Computed values

According to r2SCAN+rVV10, MoTeSe in R3m, rhombohedral (remark: without LO-TO splitting) has a top zone-centre optical mode of 322 1/cm.
At the r2SCAN level, GeAsP in C2, monoclinic shows a Kurtz–Perry effective second-harmonic generation coefficient d_KP of 26.4 pm/V, a maximum SHG coefficient d for parallel pump and harmonic polarizations of 41.0 pm/V and a Miller δ of 0.055 pm/V.